We ran r²SCAN+rVV10 on CaPt2Zn2 (I4/mmm) and found that its enthalpy of formation is -0.73 eV per atom.
We ran r2SCAN on Mg<sub>3</sub>AuGa<sub>3</sub> (C2/m) and found that its enthalpy of formation is -0.28 eV per atom.